Calculated properties

Task: estimate the r2SCAN on r2SCAN+rVV10 geometries result for a surface Mo atom (bonded to 10 Mo, and to 2 C and N of the adsorbate; level with the adsorbate-free surface's top heavy atom) beside the adsorbed product of the step aniline → NHPh* + H* (aniline dissociates at a bond to H) on pristine molybdenum (110) substrate (adsorption density 0.89 nm⁻²) (remark: the product may have lower forms).
Answer: Bader charge of Mo (ground state) 0.33 e and Bader charge of Mo (with the core hole, counting its charge) -0.12 e